Calculated properties

- hexagonal AuSn(10-11)/chalcopyrite CuInTe2(001) junction: r²SCAN+rVV10 shortest interfacial contact distance 2.65 Å, interfacial dipole shift -0.897 eV
- Zr4Zn2O (space group C2/m): r2SCAN first-step magnesium uptake by weight of starting material 1.7 %
- tetragonal NaSc6Bi3 (space group P4mm): r²SCAN+rVV10 density ρ 6.28 g/cm3, energy of cohesion 3.88 eV/atom, total DOS at the Fermi energy 0.69 per eV per atom
- P42/mcm AgTaF6(001) on Ia-3 In2O3(100): r²SCAN+rVV10 shortest interfacial contact distance 1.90 Å
- hexagonal WS2(0001)/trigonal SnS2(0001) junction: r²SCAN+rVV10 work of separation (WoS) 0.267 J/m², shortest interfacial contact distance 3.41 Å, interfacial dipole shift -0.0297 eV
- monoclinic PbHfO4 (space group P2/c), partner: Pt(111), face: (0 0 1): r2SCAN adhesion work on the Pt(111) surface (r2SCAN meta-GGA) 1.94 J/m²
- tetragonal K2MgH4(001)/α-Zn2SiO4(21-31) junction: r²SCAN+rVV10 work of separation (WoS) 1.19 J/m², shortest interfacial contact distance 1.59 Å, interfacial dipole shift -3.22 eV
- hexagonal Zr4W2GaB10 (space group P-6m2): r2SCAN density ρ 8.35 g/cm3, energy of cohesion 6.87 eV/atom, total DOS at the Fermi energy 0.23 per eV per atom
- Mo/GaP(110) contact: r²SCAN with HSE06 band edges (remark: this method failed a lab check: a barrier's change between two contacts on one III–V crystal; this method failed a lab check: a barrier's change between two nitrides or other such compounds on Si or Ge) n-SBH 0.955 eV, p-SBH 1.28 eV; vs measured: Mo on GaP: Schottky barrier for electrons = 1.13 eV (300 K, n-type; average where reported values spread)
- InAs0.75P0.25/InAs0.375P0.625 heterojunction, pseudomorphic on InP(001): HSE06+SOC CBO (InAs0.375P0.625 − InAs0.75P0.25) 0.176 eV, VBO (InAs0.75P0.25 − InAs0.375P0.625) 0.210 eV, calculated band gap of InAs0.75P0.25 0.570 eV, calculated band gap of InAs0.375P0.625 0.956 eV
- cubic TeO3 (space group Fd-3m): r²SCAN+rVV10 net magnetic moment μ 0.0 μ_B/atom
- CoTa/a-Al2O3: r2SCAN (remark: a learned potential made the glass) work function of the separated electrode 4.02 eV, work of separation W_sep without relaxation 2.56 J/m²